DFT results

At the DFT (r2SCAN) level, C16H24Cl4CuN2 (space group C2) (remark: doubtful) shows a direction-averaged hole mass m_h (harmonic mean) of 8.839 m_e.
According to r²SCAN+D3(BJ), TiSn2S5Se (space group Cm) (remark: doubtful) has a direction-averaged hole mass m_h (harmonic mean) of 0.418 m_e.
According to DFT (r2SCAN), Mg6SSeTe4 (space group P3m1) (shear strain of +2.25% between the [0001] and [11-20] directions) has a direction-averaged hole mass m_h (harmonic mean) of 0.611 m_e, a strain energy of 0.603 meV atom⁻¹ and a shearing stress (τ) of 0.283 GPa.
At the DFT (r2SCAN) level, Li2InNiF8 (space group Cmmm) (P = 6 GPa) (remark: doubtful) shows a direction-averaged hole mass m_h (harmonic mean) of 4.045 m_e.
At the DFT (r2SCAN) level, C14H10Br2 (space group P21/c) (at 1 GPa) shows a direction-averaged hole mass m_h (harmonic mean) of 5.580 m_e.
According to vdW-DF2, LaFCl2 (space group R3m) (+0.5% axial strain in the [1-100] direction) has a direction-averaged hole mass m_h (harmonic mean) of 1.171 m_e, a strain energy of 0.111 meV atom⁻¹ and a uniaxial normal stress (compression negative) of 0.340 GPa.
At the DFT (PBEsol) level, Ba2SnTe3 (space group C2/c) (at 3 GPa) shows a direction-averaged hole mass m_h (harmonic mean) of 0.794 m_e.
According to TASK, vacancy-ordered double perovskite Rb2SeBr6 (space group Fm-3m) has a direction-averaged hole mass m_h (harmonic mean) of 2.252 m_e.